Computed values

adsorbate-free Ru (0001) facet, intact adsorbed SiMe3Cl, 0.99 nm⁻² coverage by r2SCAN on r2SCAN+rVV10 geometries (remark: at best metastable, as a reacted form is lower) → work function of the adsorbate-covered surface 3.78 eV